| Compound | Space group | Case | Method | Remark | Result | observed |
|---|---|---|---|---|---|---|
| OH⁻-induced Ge–O bond breaking in the oxidized-SiGe model compound GeF3-OSiH3 in water | - | 3 additional explicit H₂O, etchant at 1 mol L⁻¹, associative reaction path | PBE0-D3(BJ)/SMD//B3LYP-D4 | this method missed its lab check; no saddle was found, so a constrained structure stands in for it; in ωB97M-V/SMD it lies below a neighboring minimum, so is no barrier from that side | free energy of TS1 (Ge–O formation with H transfer) relative to the isolated reactants at 25 °C 37.9 kJ/mol | - |
| imidazole adsorbed on Si(100)-(2×1), with one OH and one H on each dimer, and every OH on the same side of the row | - | undissociated, 0.85 molecules/nm² | HSE06-D3//r2SCAN+rVV10 | not checked against measurements | adsorption energy (negative if bound) -0.82 eV | - |
| atomic F adsorbed on bare Ti(0001) | - | coverage 0.84 per nm² | RPBE | the same calculation in r2SCAN+rVV10 missed its lab check; the slab's magnetism is unchecked | adsorption energy (negative if bound) -6.13 eV; adsorption energy with respect to 1/2 F2(g) -5.15 eV | - |
| clean Cu(111) | - | reaction [C2H4S]H* + RuO4 → [C2H4S]ORuO2(OH)* at a full inhibitor layer of ethanethiol (bound by EtSH → C2H5S* + ½ H2; 6.1 per nm²), 1.48 nm² supercell, gas pressure 10 Pa | transition-state theory on r2SCAN+rVV10 | not checked against measurements; each molecule is taken to wait as the bound ion; with estimated vibrations | log10 of the reaction probability per surface collision at 250 °C -4.6 | - |
| low-density amorphous InGaZnO4 (4.75 g/cm³) | - | O atom (bonded to 1 In, 1 Ga and 1 Zn; 2.88 Å from the defect) at interstitial H (charge -1; as H on metal; nearest metals Zn at 1.6 Å, In at 2.5 Å, Zn at 2.7 Å, Zn at 3.0 Å and In at 3.1 Å) | HSE06 on r2SCAN geometries | such values missed their lab check; a learned potential made the glass; usually not the lowest form at this charge; includes a lasting rearrangement of the glass | ¹⁷O quadrupole coupling C_Q (eQV_zz/h) 4.32 MHz | - |
| clean Mo(110) | - | reaction [C3H5O]* + MoCl5 → Cl* + [C3H5O]MoCl4* at a full inhibitor layer of acetone (bound by acetone → C3H5O* + ½ H2; 4.6 per nm²), 1.54 nm² supercell, gas pressure 10 Pa | transition-state theory on rev-vdW-DF2//r2SCAN+rVV10 | not checked against measurements; each molecule is taken to wait as the bound ion; from a constrained structure, not a true saddle; the adsorbed precursor is ionized, so this holds only at about one per cell; the product can fall back, so it assumes a further step that takes 1 s; the top may be a constrained point on the way into the layer; with estimated vibrations | log10 of the net turnover frequency in s⁻¹ at 250 °C, neglecting competing reactions -2.1; log10 of the net turnover frequency in s⁻¹ at 400 °C, neglecting competing reactions -4.6; log10 of the net turnover frequency in s⁻¹ at 550 °C, neglecting competing reactions -6.3 | - |
| a-SiO2 with a surface OH coverage of 4.1 per nm² | - | reaction O-H* + AlMe2(OiPr) → O-AlMe(OiPr)* + CH4 (AlMe2(OiPr) = isopropoxodimethylaluminium), supercell area of 1.45 nm² | ωB97M-V//r2SCAN+rVV10 | r2SCAN+rVV10 missed its lab check on barriers; one patch of a glass that a learned potential made; the adsorbed and transition states count from slightly different forms of the surface; the slab has a lower form | activation barrier from the adsorbed state 0.81 eV | - |
| F_O defect in a-In-Ga-Zn-O with a cation ratio of In:Ga:Zn = 1:1:2 | - | threefold O site in the pristine host, with Ga at 1.82 Å and Zn at 1.96 and 1.97 Å | r2SCAN | a learned potential made the glass; not checked against measurements; one site in one model | V_O filling energy per ½F2 (charge 0 vacant, +1 occupied, ε_F at the CBM, negative if energy is released) -4.78 eV; V_O filling energy per ½F2 (charge +2 vacant, +1 occupied, ε_F at the CBM, negative if energy is released) -4.67 eV | - |
| an O vacancy with added F near the interface of amorphous Al2O3 on amorphous In3GaZn2O8 | - | 2.6 Å into the amorphous In3GaZn2O8 from interface 1 | HSE06 | one site in one model; the defect moves or rebonds away from this site; a lower structure may be missing; not checked against measurements | passivation reaction energy at the midgap Fermi level of amorphous In3GaZn2O8, chemical potential set by F2 molecules (negative if exothermic) -3.31 eV; ΔE of the reaction defect + HF → passivated defect + 1/2 H2 at E_F = midgap of amorphous In3GaZn2O8 (ΔE < 0 exothermic) -0.41 eV | - |
| gaseous Cr(CO)6 | - | name: hexacarbonylchromium | r2SCAN-D4//ωB97X-D3(BJ) | - | vertical ionization energy 8.81 eV | - |
| gas-phase dissociative electron attachment e⁻ + SH(NEt2) → SH⁻ + NEt2 | - | - | ωB97M-V//ωB97X-D3(BJ) | not checked against measurements | thermodynamic energy threshold E_thr at 0 K 0.24 eV | - |
| *SiIOH → *OH + *SiI on the Si-terminated (112) facet of tetragonal-phase MoSi2 | - | - | optB88-vdW//rev-vdW-DF2 | not checked against measurements; the surface itself rearranges | reaction energy relative to isolated adsorbed species, without coadsorbate interactions -0.16 eV | - |
| Nb2P5 | No. 62 | - | optB88-vdW//rev-vdW-DF2 | not checked against measurements | ΔG_f at T = 200 °C (harmonic, reference states: solid Nb, black P) -0.562 eV per atom; ΔG_f at T = 300 °C (harmonic, reference states: solid Nb, black P) -0.557 eV per atom; ΔG_f at T = 400 °C (harmonic, reference states: solid Nb, black P) -0.551 eV per atom | - |
| antipolar orthorhombic Pbca HfO2 with a calcium cation fraction of 3.12% and a compensating oxygen-vacancy concentration of 1.56% of O sites | - | zero stress, one Hf31CaO63 special quasirandom structure (SQS) | PBEsol | not checked against measurements | shortest lattice parameter of the pseudocubic cell 4.995 angstrom; intermediate-length cell edge in the pseudocubic setting 5.067 angstrom; longest pseudocubic lattice parameter 5.224 angstrom | - |
| diamond-cubic Ge | - | substitutional selenium impurity, N↑ − N↓ equivalent to 0 μB at q = +2 and 1 μB at q = +1 | HSE06 | - | (+2/+1) thermodynamic transition level above the valence band edge 0.30 eV; (+2/+1) thermodynamic transition level below the conduction band edge 0.49 eV | Ge (Fd-3m): defect level above the valence band 0.22 eV (single crystal, for Se, double donor, singly ionised Se+ level, Fermi level spectroscopy), defect level below the conduction band 268 meV (for Se, double donor, neutral state D0 (0/+), substitutional) |
| LuGa3 | Pm-3m | r2SCAN structure | HSE06 + Boltzmann transport with a constant relaxation time | the same calculation in r2SCAN missed its lab check on Hall coefficients for a constant mean free path | normal Hall coefficient at 295 K (low field, negative for n-type conduction) -2.50 ×10⁻¹⁰ m³/C | - |